Computed values

At the r2SCAN level, La12MgIn3 in P4/mmm, no. 123 shows a magnetic polarization J of 0.010 T and an electron spin polarisation at εF of 6 %. At the r2SCAN level, AgZrTiS4 in Imm2, no. 44 shows a magnetic polarization J of 0.072 T and an electron spin polarisation at εF of 61 %.